First-principles data

Task: estimate the rev-vdW-DF2 result for AlCl3(ads) on CoAl(110) with Al/Co termination (remark: some starts fell apart, so it may be short-lived).
Answer: closest Al(ads)–Co(surf) contact 2.31 angstrom, shortest bond from adsorbate Al to surface Al 3.11 angstrom, closest Cl(ads)–Al(surf) contact 2.69 angstrom, closest Cl(ads)–Co(surf) contact 2.38 angstrom and max. Al-Cl bond length (adsorbate) 2.33 angstrom